First-principles data

GaN, iron-for-gallium substitution next to a calcium-for-gallium substitution (Fe_{Ga}–Ca_{Ga}), charge 0, spin 2, about Cs symmetry, nucleus: Ga with 4 N at 1.94 to 1.98 Å, 3.17 Å from the atom with the most spin
functional: DD-PBE0 on HSE06 geometries
e²qQ/h for ⁶⁹Ga: 10.0 MHz
spin density integrated over the atom's Voronoi cell: 0.011 electrons

monoclinic Ga₂O₃, zinc-for-gallium substitution next to a chlorine-for-oxygen substitution (Zn_{Ga}–Cl_{O}), charge +1, spin 1/2, on the Ga site with 4 O at a mean 1.84 Å and the O site with 3 Ga at a mean 1.91 Å, about C1 symmetry, nucleus: Ga with 4 O at 1.81 to 1.89 Å, 3.26 Å from the atom with the most spin
functional: HSE06 hybrid DFT
remark: the sign means little, as η is near 1
e²qQ/h for ⁶⁹Ga: -25.9 MHz
asymmetry parameter η: 0.93